Formula; Symmetry; Method; Remark; Mixing energy relative to CaF2 and MgF2 in the Fm-3m structure [meV/atom]
Ca3MgF8; Pm-3m, cubic; PET-MAD-S 1.6 (machine-learned potential); doubtful: the cell and its end members may not have kept one structure; 30.78